Simulation summary

* NaBiSTe in R3m: SevenNet-0 (machine-learned potential) Hill-averaged shear modulus G_H 11.86 GPa, Hill Young's modulus E_H 31.17 GPa, elastic tensor component C11 52.13 GPa, elastic tensor component C12 23.02 GPa, elastic tensor component C13 17.96 GPa, elastic tensor component C33 35.38 GPa
* SrCaFeN2 in C2/m: PET-OMat-S (machine-learned potential) (remark: not the ground state) Hill-averaged shear modulus G_H 22.34 GPa, Hill Young's modulus E_H 57.69 GPa, isotropic Poisson ratio (VRH) 0.291, longitudinal wave speed c_L in a polycrystal 4.354 km s⁻¹, v_t (polycrystal) 2.363 km s⁻¹, elastic-constant Debye temperature T_D 302.0 K
* Ti2Al3Co3 in R-3m: EAM (force field) Hill-averaged shear modulus G_H 43.10 GPa, Hill Young's modulus E_H 115.9 GPa, elastic tensor component C11 194.7 GPa, elastic tensor component C12 96.65 GPa, elastic tensor component C13 85.29 GPa, elastic tensor component C33 197.7 GPa
* ordered Hf₀.₅Zr₀.₅IrCoTl in P4̄m2: MACE-MPA-0 (machine-learned potential) Hill-averaged shear modulus G_H 37.80 GPa, Hill Young's modulus E_H 105.3 GPa, elastic tensor component C11 254.6 GPa, elastic tensor component C12 79.86 GPa, elastic tensor component C13 160.5 GPa, elastic tensor component C33 176.3 GPa
* Pt₂SnSi₂ in P6₃/mmc: MACE-MPA-0 (machine-learned potential) Hill-averaged shear modulus G_H 39.13 GPa, Hill Young's modulus E_H 107.8 GPa, elastic tensor component C11 175.0 GPa, elastic tensor component C12 123.5 GPa, elastic tensor component C13 120.5 GPa, elastic tensor component C33 253.3 GPa
* Sc₃VC₂P₂ in P3̄m1: PET-MAD-S 1.6 (machine-learned potential) Hill-averaged shear modulus G_H 83.40 GPa, Hill Young's modulus E_H 208.8 GPa, elastic tensor component C11 213.1 GPa, elastic tensor component C12 94.31 GPa, elastic tensor component C13 92.89 GPa, elastic tensor component C33 286.2 GPa
* Cd2Zn4Se3S3 in P1: PET-OMAD-S (machine-learned potential) Hill-averaged shear modulus G_H 24.85 GPa, Hill Young's modulus E_H 65.98 GPa, isotropic Poisson ratio (VRH) 0.328, longitudinal wave speed c_L in a polycrystal 4.375 km s⁻¹, v_t (polycrystal) 2.216 km s⁻¹, elastic-constant Debye temperature T_D 262.3 K
* NbAu₂ in Immm: PET-OMat-S (machine-learned potential) Hill-averaged shear modulus G_H 50.39 GPa, Hill Young's modulus E_H 137.3 GPa, isotropic Poisson ratio (VRH) 0.362, longitudinal wave speed c_L in a polycrystal 3.898 km s⁻¹, v_t (polycrystal) 1.812 km s⁻¹, elastic-constant Debye temperature T_D 233.7 K